{"compound": "ordered In₀.₅Ga₀.₅Te₀.₇₅S₀.₂₅", "space_group": "Cm", "method": "vdW-DF2", "remark": "doubtful: it includes the strain energy of another functional's geometry", "energy relative to the Fmm2 order [meV/atom]": 0.929}
{"compound": "KFe₄F₁₃", "space_group": "I4̄", "method": "PBE+U", "largest spin moment on one atom [μB]": 4.400}
{"compound": "C₁₀H₅ClSe₃", "space_group": "P1̄", "method": "r2SCAN+D3(BJ)", "volume [Å³/atom]": 14.0}
{"compound": "BaMnOsO₆", "space_group": "P312", "system": "biaxially strained by -4.5% in the (0001) plane", "method": "r2SCAN-L", "largest spin moment on one atom [μB]": 2.671}
{"compound": "Pt₄Pd₄Ga", "space_group": "I4/mmm", "system": "constrained to the Pt₄Ni₄Ga lattice", "method": "r2SCAN", "calculated band gap [eV]": 0.00}
{"compound": "Li6PSe5Cl", "space_group": "F-43m", "method": "LDA", "mean electron effective mass [m_e]": 0.28}
{"compound": "C7Cl5N", "space_group": "Pc", "method": "HSE06+D3", "calculated band gap [eV]": 4.04}
{"compound": "BaSbSe₂F", "space_group": "P2₁/c", "method": "r2SCAN+D3(BJ)", "lattice constant a [Å]": 14.17, "lattice constant b [Å]": 6.287, "lattice constant c [Å]": 6.214, "density [g/cm³]": 5.239, "mean distance to the nearest neighbour [Å]": 2.595, "β of the conventional cell [°]": 92.91}
{"compound": "MgHf2Ni4Al", "space_group": "P-3m1", "system": "+0.5% biaxial strain in the (10-10) plane", "method": "mBEEF", "density of states within about 0.2 eV of the Fermi level [states/eV per atom]": 0.598}
{"compound": "ordered Ba₀.₅Sr₀.₅Ca₂PBi", "space_group": "P4mm", "system": "ordered P4mm structure with 0% unlike-atom pairs", "method": "r2SCAN", "volume [Å³/atom]": 37.0}
{"compound": "Ta₅VCoSb", "space_group": "Pmm2", "method": "HSE06", "calculated band gap [eV]": 0.00}
{"compound": "Hf2Ni2SiGe3", "space_group": "Amm2", "method": "PBEsol", "volume [Å³/atom]": 15.2}
{"compound": "TaRuCu4", "space_group": "F-43m", "method": "LDA", "calculated band gap [eV]": 0.00}
{"compound": "Ba2ZrTiN4", "space_group": "P4mm", "method": "r2SCAN", "volume [Å³/atom]": 17.1}
{"compound": "NbCo2NiSi5", "space_group": "P3m1", "system": "+1% uniaxial strain along [1-100]", "method": "GFN1-xTB (tight binding)", "volume [Å³/atom]": 14.6}
{"compound": "Cu₃AsS₂Se₂", "space_group": "Fmm2", "system": "under biaxial strain of +2.4% in the (100) plane, other dimensions fixed", "method": "r2SCAN", "mean distance to the nearest neighbour [Å]": 2.341, "shortest distance from Se to its first shell of neighbours [Å]": 2.435, "longest distance from Se to its first shell of neighbours [Å]": 2.465}
{"compound": "CuNi5Al2", "space_group": "I4/mmm", "method": "EAM (force field)", "bulk modulus [GPa]": 97}
{"compound": "ordered Cd₀.₃₇₅Hg₀.₁₂₅Zn₀.₅Se", "space_group": "R3m", "method": "HSE06", "calculated band gap [eV]": 1.16}
{"compound": "lead metastannate", "space_group": "R3̄", "system": "uniaxial ε_[11̄00] = +4.5%, ε_⊥ = 0", "method": "r2SCAN", "energy relative to the unstrained cell [meV/atom]": 15.00, "uniaxial stress, positive in tension [GPa]": 6.398}
{"compound": "C₁₄H₄Se₁₂", "space_group": "P1̄", "method": "MACE-MPA-0 (machine-learned potential)", "remark": "doubtful: it includes the strain energy of another functional's geometry", "formation energy [eV/atom]": 0.48}
{"compound": "In₂BiS", "space_group": "R3̄m", "method": "PBEsol", "volume [Å³/atom]": 25.8}
{"compound": "ordered PbSnS₁.₅Te₀.₅", "space_group": "Pmm2", "system": "-2.4% strain applied along the [100] axis", "method": "r2SCAN", "lattice constant a [Å]": 4.149, "lattice constant b [Å]": 6.077, "lattice constant c [Å]": 8.854, "density [g/cm³]": 6.513, "mean distance to the nearest neighbour [Å]": 2.858, "shortest distance from Sn to its first shell of neighbours [Å]": 2.745}
{"compound": "Hf₂MoCd", "space_group": "P4/mmm", "method": "OFR2", "volume [Å³/atom]": 19.3}
{"compound": "In₂B₃AsSb₄", "space_group": "R3m", "method": "PET-OMat-S (machine-learned potential)", "remark": "without LO-TO splitting", "highest zone-center phonon frequency [cm-1]": 566}